Calculated properties

| Compound | Space group | System | Method | Remark | Result |
|---|---|---|---|---|---|
| Sr₂BN₂F | Pnma | - | r2SCAN | - | band gap energy E_g at T = 300 K (r2SCAN) 2.49 eV |
| Ag₂HgSnSe₂S₂ | C2 | hole transport | r2SCAN + spin-orbit coupling | The undoped crystal's own electrons and holes change the coefficient by 10 μV/K or more up to 10¹⁸ per cm³ at 300 K, up to 10¹⁹ at 600 K and up to 10²⁰ at 900 K, and the second set's often at heavier doping and lower temperature too. Those values, of which some even have their sign reversed, hang on the gap, and on giving electrons and holes the same relaxation time. r2SCAN usually makes a gap too narrow. HSE06 gives these bands a gap of 0.74 eV | maximum power factor divided by relaxation time at 300 K 15 ×10¹⁰ W/(m K² s); maximum power factor divided by relaxation time at 600 K 43 ×10¹⁰ W/(m K² s); maximum power factor divided by relaxation time at 900 K 64 ×10¹⁰ W/(m K² s) |
| Ba₂Gd(CO₃)₂F₃ | Pbcn | - | r2SCAN | - | r.m.s. amplitude of vibration of carbon parallel to the a axis at 298 K 0.088 Å; square root of the b-axis mean-square displacement of C at 298 K 0.091 Å; rms thermal displacement of C atoms parallel to c at 298 K 0.089 Å; r.m.s. amplitude of vibration of oxygen parallel to the a axis at 298 K 0.106 Å; square root of the b-axis mean-square displacement of O at 298 K 0.121 Å; rms thermal displacement of O atoms parallel to c at 298 K 0.103 Å |
| LaYCu₂O₂Te₂ | P4mm | electron transport | r2SCAN + spin-orbit coupling | - | Seebeck coefficient at 300 K and a carrier concentration of 1e+18 cm⁻³ -558 uV/K; Seebeck coefficient at 300 K and a carrier concentration of 1e+19 cm⁻³ -360 uV/K; Seebeck coefficient at 300 K and a carrier concentration of 1e+20 cm⁻³ -167 uV/K; Seebeck coefficient at 300 K and a carrier concentration of 1e+21 cm⁻³ -44 uV/K |